Calculated properties

| compound | symmetry | case | theory | remark | result |
|---|---|---|---|---|---|
| B2 HfRu | Pm-3m | r2SCAN structure | r²SCAN with spin–orbit coupling + Boltzmann transport with a constant relaxation time | the same calculation in r2SCAN missed its lab check on Hall coefficients for a constant mean free path | initial slope dρ_H/dB of the ordinary Hall resistivity at 295 K (negative if electron-like) 4.09 ×10⁻¹⁰ m³/C |
| CrP2 (chromium diphosphide) | C2/m | r2SCAN structure, axes b < c < a | LAK + Boltzmann transport with a constant relaxation time | the same calculation in r2SCAN missed its lab check on Hall coefficients for a constant mean free path; a component's sign depends on the scattering that is assumed; so anisotropic that a polycrystal's value can lie far from the mean | directionally averaged low-field Hall coefficient R0 at T = 295 K -8.48 ×10⁻¹⁰ m³/C |
| PdTl2 | I4/mcm | r2SCAN structure | r²SCAN with spin–orbit coupling + Boltzmann transport with a constant mean free path | the same calculation in r2SCAN missed its lab check; the mean Hall coefficient's sign depends on the scattering that is assumed | low-field Hall coefficient R0 for H ∥ a at T = 295 K -1.52 ×10⁻¹⁰ m³/C; low-field ordinary Hall coeff. (295 K, B ∥ c, n-type negative) -1.69 ×10⁻¹⁰ m³/C; directionally averaged low-field Hall coefficient R0 at T = 295 K -1.57 ×10⁻¹⁰ m³/C |
| Sc9Ni5Ge8 | Immm | r2SCAN structure, axes a < b < c | r²SCAN + Boltzmann transport with a constant relaxation time | this method missed its lab check on Hall coefficients for a constant mean free path; a component's sign depends on the scattering that is assumed; may not be converged; so anisotropic that a polycrystal's value can lie far from the mean | low-field Hall coefficient R0 for H ∥ a at T = 295 K 5.27 ×10⁻¹⁰ m³/C; initial slope dρ_H/dB of the ordinary Hall resistivity for B ∥ b at 295 K (negative if electron-like) 0.438 ×10⁻¹⁰ m³/C; low-field ordinary Hall coeff. (295 K, B ∥ c, n-type negative) -0.121 ×10⁻¹⁰ m³/C; directionally averaged low-field Hall coefficient R0 at T = 295 K 1.86 ×10⁻¹⁰ m³/C |
| sudburyite (palladium antimonide) | - | r2SCAN structure | HSE06 + Boltzmann transport with a constant mean free path | the same calculation in r2SCAN missed its lab check | low-field Hall coefficient R0 for H ∥ a at T = 295 K -0.404 ×10⁻¹⁰ m³/C; low-field ordinary Hall coeff. (295 K, B ∥ c, n-type negative) -2.06 ×10⁻¹⁰ m³/C; directionally averaged low-field Hall coefficient R0 at T = 295 K -0.954 ×10⁻¹⁰ m³/C |
| K4Au7Ge2 | R-3m | r2SCAN structure | LAK + Boltzmann transport with a constant relaxation time | the same calculation in r2SCAN missed its lab check on Hall coefficients for a constant mean free path | low-field Hall coefficient R0 for H ∥ a at T = 295 K -3.57 ×10⁻¹⁰ m³/C; low-field ordinary Hall coeff. (295 K, B ∥ c, n-type negative) -23.7 ×10⁻¹⁰ m³/C; directionally averaged low-field Hall coefficient R0 at T = 295 K -10.3 ×10⁻¹⁰ m³/C |
| YRu4Sn6 | I-42m | r2SCAN structure | HSE06 + Boltzmann transport with a constant mean free path | the same calculation in r2SCAN missed its lab check | low-field Hall coefficient R0 for H ∥ a at T = 295 K 4.29 ×10⁻¹⁰ m³/C; low-field ordinary Hall coeff. (295 K, B ∥ c, n-type negative) 10.1 ×10⁻¹⁰ m³/C; directionally averaged low-field Hall coefficient R0 at T = 295 K 6.21 ×10⁻¹⁰ m³/C |
| SrIrP | P213 | r2SCAN structure | r²SCAN + Boltzmann transport with a constant relaxation time | this method missed its lab check on Hall coefficients for a constant mean free path | initial slope dρ_H/dB of the ordinary Hall resistivity at 295 K (negative if electron-like) 12.2 ×10⁻¹⁰ m³/C |
| Zr2Cu | I4/mmm | r2SCAN structure | PBEsol + Boltzmann transport with a constant relaxation time | the same calculation in r2SCAN missed its lab check on Hall coefficients for a constant mean free path; the lattice has imaginary phonons at 295 K in one or more functionals; the mean Hall coefficient's sign depends on the scattering that is assumed | low-field Hall coefficient R0 for H ∥ a at T = 295 K 0.259 ×10⁻¹⁰ m³/C; low-field ordinary Hall coeff. (295 K, B ∥ c, n-type negative) -1.63 ×10⁻¹⁰ m³/C; directionally averaged low-field Hall coefficient R0 at T = 295 K -0.370 ×10⁻¹⁰ m³/C |
| NiSb3 | Im-3 | r2SCAN structure | r²SCAN with spin–orbit coupling + Boltzmann transport with a constant mean free path | the same calculation in r2SCAN missed its lab check | initial slope dρ_H/dB of the ordinary Hall resistivity at 295 K (negative if electron-like) -7.80 ×10⁻¹⁰ m³/C |
| Mg2Hg | Pnma | r2SCAN structure, axes b < a < c | r²SCAN with spin–orbit coupling + Boltzmann transport with a constant relaxation time | the same calculation in r2SCAN missed its lab check on Hall coefficients for a constant mean free path; the mean Hall coefficient's sign depends on the scattering that is assumed | low-field Hall coefficient R0 for H ∥ a at T = 295 K 1.64 ×10⁻¹⁰ m³/C; initial slope dρ_H/dB of the ordinary Hall resistivity for B ∥ b at 295 K (negative if electron-like) -1.26 ×10⁻¹⁰ m³/C; low-field ordinary Hall coeff. (295 K, B ∥ c, n-type negative) 2.15 ×10⁻¹⁰ m³/C; directionally averaged low-field Hall coefficient R0 at T = 295 K 0.841 ×10⁻¹⁰ m³/C |
| YCuSi | P63/mmc | r2SCAN structure | HSE06 + Boltzmann transport with a constant mean free path | the same calculation in r2SCAN missed its lab check; the mean Hall coefficient's sign depends on the scattering that is assumed | low-field Hall coefficient R0 for H ∥ a at T = 295 K -4.70 ×10⁻¹⁰ m³/C; low-field ordinary Hall coeff. (295 K, B ∥ c, n-type negative) -9.65 ×10⁻¹⁰ m³/C; directionally averaged low-field Hall coefficient R0 at T = 295 K -6.35 ×10⁻¹⁰ m³/C |